{"formula": "Cs2PbI4", "sg": "C2/m", "xc": "r2SCAN+rVV10", "centre of gravity of the occupied I 5p states with respect to the top of the valence band [eV]": -1.15}
{"formula": "AgB₂PO₆", "sg": "C2/c", "xc": "r2SCAN+rVV10", "me* at 7° from the ab-plane normal [m_e]": 0.72, "electron effective mass along b [m_e]": 0.95, "electron effective mass along a direction 7° from [100] [m_e]": 1.3}
{"formula": "Zr2CoPt", "sg": "Amm2", "xc": "r2SCAN", "remark": "metallic, and in good metals electrons carry most of the heat", "B/G": 3.36, "longitudinal sound velocity vL [km s⁻¹]": 4.60, "shear-wave speed cs [km s⁻¹]": 2.12, "average sound velocity [km s⁻¹]": 2.39, "Debye temperature (ΘD) [K]": 272, "minimal lattice thermal conductivity (k_min) [W/mK]": 0.72}
{"formula": "Rb2AuHCl6", "sg": "I4/mmm", "xc": "r2SCAN+rVV10 shifted to the HSE06 gap", "long-wavelength refractive index": 1.92, "ε∞": 3.69, "RI at 589 nm": 2.04, "optical birefringence (λ → ∞)": 0.223, "birefringence at a wavelength of 589 nm": 0.338, "direct optical absorption onset E_onset at 1 μm⁻¹ [eV]": 2.84}
{"formula": "ScTiNi₂Sn₂", "sg": "R3m", "xc": "r2SCAN", "absolute value of eQV_zz/h at the titanium nucleus [MHz]": 2.28, "highest nuclear quadrupole resonance frequency of titanium [MHz]": 0.488}
{"formula": "CsUPuO₆", "sg": "Imma", "xc": "r2SCAN", "hole mass along the a-axis [m_e]": 3.5, "c-axis hole effective mass [m_e]": 7.2, "b-axis hole mass mh,b [m_e]": 8.6}
{"formula": "BiSb", "sg": "P2/m", "xc": "r2SCAN+rVV10", "Fermi-level density of states [per eV per atom]": 0.078}
{"formula": "Nb₂AuB₂", "sg": "Cmmm", "xc": "r2SCAN", "unscreened Drude plasma frequency ħω_p [eV]": 4.34, "minimum principal-axis bare plasma energy ħω_p,min [eV]": 3.03, "energy of the lowest-lying plasmon [eV]": 18.71, "solar absorptance αs (opaque) [%]": 46, "T_vis of a 10 nm film [%]": 25, "spectral extent of optical hyperbolicity [eV]": 0.00}